Calculations on CdZnCo$_{4}$Mg$_{6}$Si$_{4}$ (No. 8) with r²SCAN yield a mean distance between the cobalt site and the 3 closest atoms of 2.303 Å.